DFT results

## orthorhombic NbW5 (No. 65), He interstitial defect
r²SCAN results
excess volume of the cell with one added He atom over the pristine cell: 6.2 Å3
He-induced change in net cell magnetic moment (one atom added): 0.00 Bohr magnetons

## IrZn15 (P-6m2), interstitial He
r²SCAN results
excess volume of the cell with one added He atom over the pristine cell: 37.9 Å3
He-induced change in net cell magnetic moment (one atom added): 0.00 Bohr magnetons